crystal & space group & system & functional & remark & result \\
\hline
an extra Mo atom in amorphous SrTiO3 & - & charge +2, mean over cells' lowest sites & r2SCAN & a learned potential made the glass; charge or spin leaves the guest in some cells & Bader charge of Mo 1.81 e; net spin moment 2 μB \\
hexagonal La$_{2}$O$_{3}$ & P-3m1 & oxygen vacancy (V$_\text{O}$), charge -2, spin 1, on the O site with 4 La at a mean 2.39 Å, about C3v symmetry, nucleus: O with 4 La at 2.35 to 2.48 Å, 8.49 Å from the atom with the most spin & r2SCAN on HSE06 geometries & - & quadrupole coupling eQVzz/h of ¹⁷O -0.50 MHz; net spin on the atom (in its Voronoi cell) -0.003 electrons \\
rearranged form of amorphous HfO2 with F & - & recoil ejection of HfF4 from the surface, kick along the outward normal to the group HfF4 as a whole with ligands that it shared with its neighbours, which has 2 Hf-O and 3 F-Hf bonds to the surface and whose Hf lies 1.90 Å below the highest atom, 1.19 nm² cell at 0 K & PBEsol on r2SCAN geometries & not checked against measurements; a learned potential made the glass & frozen-atom removal energy (to take neutral HfF4 far away with every atom frozen) 12.18 eV \\
θ-TaN(0001), with a full layer of NH in the places of the next N & - & Mo atom (in ClMoO2; bonded to 2 O and Cl, and to N of the surface) of the adsorbed product of the step N-H* + MoO2Cl2 → N-MoO2Cl* + HCl, coverage 1.12 per nm² & r2SCAN on r2SCAN+rVV10 geometries & an idealized termination; the program warned about the relaxation's electronic state; the product may have lower forms & Bader charge of Mo (ground state) 2.42 e; Bader charge of Mo (with the core hole, counting its charge) 2.00 e; adsorbate's gain of Bader electrons with the core hole (which overstates the charge transfer) 1.08 \\
orthorhombic (Pca2_1) Hf$_{0.5}$Zr$_{0.5}$O$_{2}$(001) ferroelectric capacitor with Ta-terminated TaN(111) electrodes at zero bias & - & 8 cation planes thick, ordered alloy, rock-salt TaN strained to fit the film, abrupt single-domain model, polarization counted from cubic fluorite, with 1/2 O removed and 1/2 N added for each outermost cation at its top interface, at the top electrode & r2SCAN+rVV10 & this method missed its lab check; an electrode reconstructed; a band edge is near the Fermi level in r2SCAN+rVV10, so carriers may spill into the film; includes any change in the interface's bonding & effective screening length 0.100 Å \\
one adsorbed B atom on an Ag(100) substrate & - & - & r2SCAN+rVV10 & this method missed its lab check on barriers; the saddle lies beneath the surface & hopping diffusion barrier in the easiest direction 1.021 eV \\
gas-phase addition W((CH3)3CN)2(N(CH3)2)2 + SiH2Cl2 → W(SiH2ClNC(CH3)3)((CH3)3CN)(N(CH3)2)2Cl & - & - & PBE0-D3(BJ)//ωB97X-D3(BJ) & not checked against measurements & reaction enthalpy at 298 K -62.7 kJ/mol \\
initially clean monoclinic WO$_{3}$(001) with 5.5 O atoms per nm² replaced by S & - & surface unit cell of 1.08 nm² & r2SCAN+rVV10 & - & mean Bader charge (added S bonded to 1 W) -0.52 e; mean S-W bond length (added S bonded to 1 W) 2.122 Å \\
In-Ga-O in the amorphous phase (In:Ga at. ratio 2:1) & - & 48 In atoms, pristine structure from quench run 7 & r2SCAN & such values missed their lab check, which had only other elements; a learned potential made the glass & mean size of the quadrupole coupling C_Q of ¹¹⁵In (over all) 206 MHz; mean size of the quadrupole coupling C_Q of ¹¹⁵In (over the 13 bonded to 5 O) 200 MHz; mean size of the quadrupole coupling C_Q of ¹¹⁵In (over the 32 bonded to 6 O) 213 MHz \\
diamond cubic Si & - & arsenic–sulfur defect pair (As$_\text{Si}$–S$_\text{Si}$), defect charge +1, point group C3v & HSE06 at r2SCAN's lattice & - & mean distance from S to 3 Si neighbours (for the defect's S, 64-site cell, one k-point) 2.277 Å \\
single Mo adatom on bare C54-TiSi2(001) & - & - & r2SCAN+rVV10 & this method missed its lab check on metal adatoms; the adatom is metastable, as it's lower once it enters or rearranges the surface; the thin slab distorts; the surface is metastable, as it has a lower form & adsorption energy from the free atom (negative if bound) -4.098 eV \\
pristine Au(111) surface & - & reaction AlMe3 → AlMe2* + Me* (dissociative adsorption), surface cell area 1.16 nm² & r2SCAN+rVV10 & this method missed its lab check on barriers & activation barrier (from the adsorbed state) 0.13 eV; transition-state energy (relative to the separated reactants) -0.90 eV; reverse barrier 0.16 eV; overall barrier (largest rise from any state to a later one) 0.13 eV \\
reaction Ru(CH2CHCHCH2)(PhEt)* → Ru(PhEt)* + CH2CHCHCH2* on Ru(0001) precovered with 0.6 PhEt per nm² & - & 1.59 nm² cell, PhEt: ethylbenzene & RPBE//rev-vdW-DF2 & a bond is so stretched that an adsorbate may be little more than its pieces; the barrier may be far too high, as the path may not begin at the reactant's lowest pose; DFT didn't follow the whole path & activation barrier from the adsorbed reactant 1.06 eV \\
supported Nb_4 cluster on bare WC(0001), W-terminated & - & adsorption only, no surface reaction & RPBE & the same calculation in r2SCAN+rVV10 missed its lab check & energy of the heaped or upright form less the flat-lying form 0.60 eV \\
Nb4N3 & I4/mmm & Ge on Nb's site, the lowest of the inequivalent sites & r2SCAN & - & Bader charge of Ge -0.54 e; magnetic moment of Ge 0 μB; relaxation volume 5.7 Å³; shortest Ge-Nb distance 2.44 Å; shortest Ge-N distance 2.77 Å \\
second intermediate in the aqueous cleavage of the Si-Ge bond of Si(OH)3-GeH3 (a cluster model of SiGe) by F⁻ with NH4⁺ & - & 3 further explicit waters, etchant at 1 mol/L, its parts already together, associative path; at this point: with the bond broken and a new group on the center & B3LYP-D4/C-PCM & - & Si-Ge distance (bond to the leaving group) 4.314 Å; Si-F distance (new bond) 1.612 Å; angle between the new bond and the bond to the leaving group 124 degrees \\
reaction HfCp(NH)Cl2* → HfCp(NH)Cl* + Cl* on Hf/N-terminated HfN(100) & - & - & rev-vdW-DF2 & this method missed its lab check & activation barrier from the adsorbed reactant 0.07 eV \\
ZnInGaO$_{4}$ & R3m & substitutional gold on the indium site (Au$_\text{In}$), ordered cell, neutral defect density 1e20 cm⁻³ & r2SCAN + T-matrix and Boltzmann transport & this method missed its lab check; the real, disordered material conducts heat much less well & mean phonon-defect scattering rate (0.5 THz) 0.028 ns⁻¹; mean phonon-defect scattering rate (1 THz) 0.43 ns⁻¹; mean phonon-defect scattering rate (1.5 THz) 2.6 ns⁻¹; mean phonon-defect scattering rate (2 THz) 5.5 ns⁻¹; mean phonon-defect scattering rate (3 THz) 44 ns⁻¹; mean phonon-defect scattering rate (4 THz) 59 ns⁻¹ \\
a Ga dangling bond (backed by three N) with added OH near the interface of HfO2 on GaN(0001) & - & 0.7 Å into the GaN from interface 1, the Ga face, (0001), of GaN against HfO2 & HSE06 & one site in one model; shallow levels aren't counted; a lower structure may be missing; the passivant also bonds to other atoms; its depth differs with its charge & stable charge across the gap of GaN 0.00 e \\
hydroxylated α-cristobalite SiO$_{2}$(101) (single silanols, 4.9 OH/nm²) & - & band of the O-H stretch of weakly hydrogen-bonded OH bonded to Hf and Si (one mode per cell) at the reacting site after the step O-HfCl3* + tBuOH → O-HfCl2(OtBu)* + HCl (earlier: HfCl4 binds at O-H and loses Cl as HCl), 1.6 nm² supercell & PBEsol & the product may have lower forms & mean length of the stretching bonds 0.989 Å \\
HCOOH on Pt(111) & - & - & r2SCAN+rVV10//rev-vdW-DF2 & the same calculation in rev-vdW-DF2 missed its lab check & adsorption energy (negative if bound) -0.82 eV; formation energy (against H2O(g), CH4(g) and H2(g)) 1.43 eV \\
gaseous SiEtF2 & - & name: ethyldifluorosilicon & binary-encounter-Bethe (BEB) theory on Hartree-Fock orbitals with an ωB97M-V threshold & this method missed its lab check & peak total electron-impact ionization cross section 9.56 Å² \\
normal C–C bond with one extra N close to the SiO$_{2}$/4H-SiC interface on the polar faces (model 4) & - & 1.1 Å inside 4H-SiC from interface 1, SiO$_{2}$/4H-SiC on the (0001) Si face & TASK & one site in one model; shallow levels aren't counted; the passivant doesn't stay bonded at the defect; the defect moves or rebonds away from this site; includes a wider rearrangement of the stack & stable charge with the Fermi level at the VBM of 4H-SiC 1 e; stable charge with the Fermi level at the CBM of 4H-SiC -1 e \\
splitting of surface-bound H$_{2}$O$_{2}$ into 2 surface-bound OH fragments on the (111) face of rhodium already carrying 9.9 CO per square nanometer & - & 1.01 nm² surface supercell & harmonic transition-state theory on r2SCAN+rVV10//rev-vdW-DF2 & the same calculation in rev-vdW-DF2 missed its lab check on clean surfaces' barriers; any barrier to entering the layer is left out; the slab's lower magnetic state isn't used & log10 of the reaction probability per collision from the gas (300 °C, if the layer doesn't block it) 0.0 \\
AlH(CH$_{3}$)$_{2}$* + NiCl$_{2}$* → AlH(CH$_{3}$)$_{2}$Cl* + NiCl* step on the (10-11) surface of Ni$_{2}$Al$_{3}$ with Al termination & - & - & rev-vdW-DF2 & this method puts whole depositions too far uphill & reaction energy (each species adsorbed separately) -0.09 eV \\
RuSi & Pm-3m & added Ti atom, having taken the site of one Si, which it pushed off & r2SCAN & - & magnetic moment of Ti 0 μB; relaxation volume 27.8 Å³; shortest Ti-Ru distance 2.60 Å; shortest Ti-Si distance 2.71 Å \\
zinc blende Zn$_{0.67}$Mg$_{0.33}$O doped with La on 12.5% of cation sites, charge-compensated by cation vacancies on 6.25% of cation sites & - & 0 GPa, Zn$_{23}$Mg$_{16}$La$_{6}$O$_{48}$ quasirandom supercell, single configuration & PBEsol & not checked against measurements & lattice constant a 4.625 Å \\
the reaction Ni(EtCp)2(g) + SiH3Cl(g) → NiSi(s) + 2 cyclo[C(CHCH3)CHCHCHCH](g) + 2 H2(g) + HCl(g) & - & - & optB88-vdW//rev-vdW-DF2 & this method missed its lab check, putting depositions too far uphill & electronic reaction energy 1.13 eV; reaction free energy with each gas at 1 bar (200 °C) -1.09 eV; reaction free energy with each gas at 1 bar (300 °C) -1.48 eV; reaction free energy with each gas at 1 bar (400 °C) -1.88 eV \\
In-Zn-O in the amorphous phase (In:Zn at. ratio 2:1) & - & O atom (bonded to 1 In and 3 Zn; 3.06 Å from the defect) at an O vacancy holding two H (charge +2; as one H on metal and a hydroxyl; the missing O was bonded to 1 In and 2 Zn; nearest metals Zn at 1.7 Å, In at 2.1 Å, Zn at 2.5 Å, In at 3.4 Å and In at 3.5 Å) & r2SCAN & not checked against measurements; a learned potential made the glass; without the cell's charged background, about 0.2 eV higher per unit of positive charge; with the core hole its sign may differ & initial-state O 1s binding-energy shift (relative to its element's mean in the defect-free film) -0.14 eV; initial-state O 1s binding-energy shift (relative to the same atom without the defect) 0.20 eV \\
gaseous MgCp(vinyl) & - & name: (cyclopentadienyl)(vinyl)magnesium & r2SCAN-D4//ωB97X-D3(BJ) & not checked against measurements; the ion is at best metastable & adiabatic electron affinity 0.07 eV; anion vertical detachment energy 0.58 eV \\
HfZrO$_{4}$ & Pc & substitutional scandium on the hafnium site (Sc$_\text{Hf}$), polar orthorhombic phase, Hf and Zr in alternate (001) planes, charge +1, spin 1, about C1 symmetry, nucleus: O with 1 Hf at 2.03 Å, 1 Sc at 2.14 Å and 1 Zr at 2.15 Å, 2.65 Å from the atom with the most spin & PBEsol on HSE06 geometries & a lower, rearranged state exists & isotropic ¹⁷O hyperfine coupling a -5.05 MHz; axial ¹⁷O hyperfine coupling b (A∥ = a + 2b) -7.30 MHz; quadrupole coupling eQVzz/h of ¹⁷O -0.93 MHz; net spin on the atom (in its Voronoi cell) 0.136 electrons \\
amorphous Ga-Zn oxide (Ga:Zn = 1:1) & - & Zn atom (bonded to 4 O; 2.98 Å from the defect) at interstitial H (charge -1; as a hydroxyl; nearest metals Zn at 2.4 Å, Zn at 2.5 Å, Ga at 2.6 Å, Zn at 2.7 Å and Ga at 2.9 Å) & r2SCAN & not checked against measurements; a learned potential made the glass; metals trap two of the electrons; without the cell's charged background, about 0.2 eV higher per unit of positive charge; with the core hole its sign may differ & initial-state Zn 1s binding-energy shift (relative to its element's mean in the defect-free film) 0.07 eV; initial-state Zn 1s binding-energy shift (relative to the same atom without the defect) -0.01 eV \\